Simulation summary

compound  case  method  work function on the side with the atom [eV]
single Pb atom on free-standing graphene with a C monovacancy whose 3 edge atoms are substituted by N  adatom at its adsorption site, supercell with 71 sheet atoms  r2SCAN+rVV10  3.18